Simulation summary

At the r2SCAN+rVV10 level, Sc₄C₃ (space group I-43d, No. 220) shows a cell volume per atom of 13.2 Å³ per atom.
At the r2SCAN+rVV10 level, CrTeCl (space group P3m1, No. 156) (remark: the magnetic order is undecided) shows a maximum atomic magnetic moment μ_max of 3.09 μ_B, a J_s of 0.47 T and a lowest energy among non-FM spin configurations, referenced to FM of 1 meV per magnetic atom.
According to diffusion Monte Carlo on cohesion (with LDA's fixed nodes, against r2SCAN), Na2Mg3F8 (space group R-3m) has a DMC correction to E_coh of 0.02 eV/atom.
According to G0W0 with spin-orbit coupling, anti-Ruddlesden-Popper Ca4Sb2O (space group I4/mmm) has a calculated band gap of 1.98 eV.
According to DFT (r2SCAN), BaNb₂O₃(PO₄)₂(0001) surface (space group R-3m, No. 166) (remark: may be polar) has a surface energy σ of 1.93 J m-2.
According to r2SCAN+rVV10, BaSrSiS₄ (space group P2₁/m, No. 11) has a density of 3.55 g/cm^3, an energy relative to competing phases of -13 meV/atom and an E_coh of 4.93 eV/atom.
According to diffusion Monte Carlo on cohesion (with LDA's fixed nodes, against r2SCAN), hydrophilite (calcium chloride) has a DMC correction to E_coh of 0.01 eV/atom.
At the hybrid DFT (HSE06) level, magnesium sulfide (space group F-43m, No. 216) shows a calculated minimum vertical gap between the valence and conduction bands of 4.53 eV.
According to derived from diffusion Monte Carlo on cohesion (with LDA's fixed nodes) and from the RPA on formation and cohesion (on r2SCAN's orbitals), Ba₃SrMg₂Si₄O₁₄ (space group Cm, No. 8) has a RPA underestimate of E_coh of 0.23 eV/atom.
At the derived from r2SCAN and from the RPA on formation and cohesion (on r2SCAN's orbitals) level, Li₂PbGeS₄ (space group I-42m, No. 121) shows a shift in formation energy E_f on going from DFT to RPA of -0.02 eV/atom.
At the AFQMC on cohesion (with the RPA's size correction) level, silver metaborate (space group Cc, No. 9) shows an AFQMC cohesive energy of 5.209 eV/atom and a relative correlation contribution to the cohesive energy of 32 %.
According to DFT (r2SCAN), Y₃FeAl₃Si₂ (space group P-62m, No. 189) has a modulus of rigidity of 75.8 GPa and an elastic modulus of 179 GPa.